Formula & Method & Minimum adsorbate–surface C–Ru distance [Å] & Minimum adsorbate–surface O–Ru distance [Å] & Internal C-O bond length of the adsorbate [Å] \\
\hline
CO* on Ru(10$\bar{1}$5) & rev-vdW-DF2 & 2.05 & 2.29 & 1.31 \\